DFT results

With PET-MAD corrected by r²SCAN, by classical dynamics, we obtain for TlLaO3 (P63cm) (element: O, temperature: 1200, vacancies: 2) (remark: from a line fitted to a curved Arrhenius plot) an activation energy of oxygen self-diffusion with 2% vacancies on the oxygen sublattice from molecular dynamics with a DFT-corrected interatomic potential of 0.92 eV.
Calculations on K2NiF4-type Ca2GeO4 (I4/mmm) with PET-MAD corrected by r²SCAN, by classical dynamics yield an activation energy of oxygen self-diffusion with 2% vacancies on the oxygen sublattice from molecular dynamics with a DFT-corrected interatomic potential of 0.63 eV, a log₁₀ Dtr of O (or upper bound) at 1200 K for a vacancy fraction of 2% on its sublattice (classical MD, DFT-corrected potential) of -6.99 cm²/s and a log σ_ion (or upper bound) for O at T = 1200 K and 2% O-site vacancy concentration of -1.26 log₁₀ of S/cm.
With PET-MAD corrected by r²SCAN, by classical dynamics, we obtain for Lu3Bi5O12 (I-43m) (element: O, temperature: 1200, vacancies: 2) (remark: from a line fitted to a curved Arrhenius plot) an activation energy of oxygen self-diffusion with 2% vacancies on the oxygen sublattice from molecular dynamics with a DFT-corrected interatomic potential of 1.09 eV.